a Mg$_{2}$NiTa$_{2}$O$_{8}$(20$\bar{1}$) slab (space group C2/c) was studied in r²SCAN+U, where its surface energy equals 1.3 J/m2.
Within DFT-r2SCAN, the (011) surface of Sr2CaTeO6 (space group P21/c) is found to have a surface energy of 1.2 J/m2.
a LuBeGe(11$\bar{2}$2) slab (space group P$\bar{6}$m2) was studied in r²SCAN+rVV10, where its surface energy equals 1.8 J/m2.
a Sn$_{3}$WO$_{6}$(111) slab (space group C2/c) was studied in r²SCAN+rVV10, where its surface energy equals 0.2 J/m2.
Within DFT-r2SCAN, a Mg$_{7}$In$_{5}$(201) slab (space group Cmmm) is found to have a surface energy of 0.5 J/m2.
Within DFT-r2SCAN, the (21-31) surface of Sc3TiO6 (space group R-3) (remark: may be polar) is found to have a surface energy of 1.4 J/m2.
a Mo$_{3}$Al$_{2}$C(110) slab (space group P4$_{1}$32) was studied in DFT-r2SCAN, where its surface energy equals 2.2 J/m2.
Within r²SCAN+rVV10, a (11$\bar{2}$0) slab of LuYO$_{2}$(O$_{2}$) (space group P3m1) (remark: perhaps lowered by a distortion) is found to have a surface energy of 1.3 J/m2.
a Fe$_{2}$Co$_{3}$(105) slab (space group I4/mmm) was studied in DFT-r2SCAN, where its surface energy equals 2.7 J/m2.
Within r²SCAN+rVV10, a Th$_{4}$SiBi$_{3}$(111) slab (space group P2/c) is found to have a surface energy of 1.1 J/m2.
Within DFT-r2SCAN, a SrCaZn(201) slab (space group Pnma) is found to have a surface energy of 0.5 J/m2.
Within DFT-r2SCAN, a Mg$_{3}$OsO$_{6}$(3$\bar{1}$$\bar{2}$1) slab (space group R$\bar{3}$) is found to have a surface energy of 1.3 J/m2.